At the HSE06 level, the (001) surface of In2BiTe in Cmcm (12.4 Å film) shows a VBM depth below vacuum of 4.25 eV.